## In7Pd3 (space group Im-3m), substitutional antimony impurity at the palladium site, on 1 of 12 sublattice sites
r2SCAN results
lattice constant a: 9.588 Å
mean distance from the doped site to its 9 nearest neighbours: 3.077 Å
change in volume per atom: 2.863 %

## Bi3S4Sb3Te5 (space group P1)
rVV10 results
lattice constant a: 4.273 Å
lattice constant b: 10.20 Å
lattice constant c: 11.27 Å